Calculated properties

crystal	space group	theory	result
GdCdCrS4	Imma	DFT-PBE	largest atomic magnetic moment 6.84 μ_B; μ_0M_s 0.29 T
NiAlBO4	Pnma	r²SCAN+U	largest atomic magnetic moment 1.71 μ_B; μ_0M_s 0.00 T; energy change from FM to the most stable non-FM ordering -4 meV per magnetic atom